According to r²SCAN, rhombohedral ScZr₂N₂ (scandium zirconium nitride) (R3̄m) has a formation energy of -1.65 eV/atom.
According to r²SCAN, orthorhombic Fe₄ZnC₂ (iron zinc carbide) (Pnma) has a formation energy of 0.23 eV/atom.
According to r²SCAN, tetragonal GeMoO₄ (I4₁md) has a formation energy of -1.89 eV/atom.
At the HSE06 level, tetragonal MgO₄RbSnTl (I4̄) shows a formation energy of -1.61 eV/atom.
According to r²SCAN, triclinic Gd₈O₂₇Si₈ (P1) has a formation energy of -3.38 eV/atom.
At the r2SCAN+rVV10 level, Ba2Sr2Sn3O10 (Cmce) shows a formation energy of -2.62 eV/atom.
According to r²SCAN, monoclinic Ga₂Ti₂O₇ (gallium titanium oxide) (C2/c) has a formation energy of -2.69 eV/atom.
At the r2SCAN+U level, triclinic Ba₁₆CrV₇F₄₈ (barium chromium vanadium fluoride) (P1̄) shows a formation energy of -3.75 eV/atom.